Simulation summary

With r²SCAN+U, we obtain for the MoF<sub>3</sub> (110) surface (space group Cmcm) (remark: may be polar) a surface formation energy of 1.1 J m⁻². With r²SCAN+rVV10, we obtain for the (0001) surface of Mn3N4 (space group P-3m1) a surface formation energy of 0.2 J m⁻². With DFT-r2SCAN, we obtain for the TiGe<sub>2</sub>O<sub>6</sub> (110) surface (space group C2/c) a surface formation energy of 0.6 J m⁻². With DFT-r2SCAN, we obtain for the Sn<sub>2</sub>Ni<sub>4</sub>Lu (310) surface (space group I4/mcm) (ISPIN = 1) a surface formation energy of 1.4 J m⁻². With DFT-r2SCAN, we obtain for the Ti<sub>2</sub>Hf<sub>2</sub>MgK<sub>3</sub>Te<sub>10</sub> (111) surface (space group P-1) a surface formation energy of 0.3 J m⁻². Calculations on the AlMn<sub>2</sub>C (10-12) surface (space group P6<sub>3</sub>/mmc) with DFT-r2SCAN yield a surface formation energy of 1.9 J m⁻². Calculations on the PtNiNd<sub>2</sub>O<sub>6</sub> (10-2) surface (space group P2<sub>1</sub>/c) with DFT-r2SCAN yield a surface formation energy of 1.6 J m⁻². Calculations on the WMn<sub>2</sub>CuN<sub>4</sub> (123) surface (space group I-4) with DFT-r2SCAN yield a surface formation energy of 1.4 J m⁻². Calculations on the RuSb (101) surface (space group Pnma) with DFT-r2SCAN yield a surface formation energy of 1.3 J m⁻². With DFT-r2SCAN, we obtain for the (101) surface of Cs2LaF5 (space group Pnma) a surface formation energy of 0.3 J m⁻². Calculations on the CrHfP (101) surface (space group Pnma) with DFT-r2SCAN yield a surface formation energy of 2.1 J m⁻². Calculations on the ZrSrO<sub>3</sub> (01-15) surface (space group R-3c) with DFT-r2SCAN (remark: perhaps lowered by a distortion) yield a surface formation energy of 1.4 J m⁻². Calculations on the (012) surface of Li2HfTeO6 (space group Pnn2) with r²SCAN+rVV10 (remark: perhaps lowered by a distortion) yield a surface formation energy of 1.5 J m⁻². With DFT-r2SCAN, we obtain for the Zn<sub>2</sub>PtSc (001) surface (space group Pmmn) a surface formation energy of 1.4 J m⁻². With DFT-PBEsol, we obtain for the CoTa<sub>2</sub>B<sub>2</sub> (210) surface (space group P4/mbm) a surface formation energy of 3.4 J m⁻². Calculations on the (110) surface of Mn3Ni4Ge (space group P4/mmm) with DFT-r2SCAN yield a surface formation energy of 1.9 J m⁻².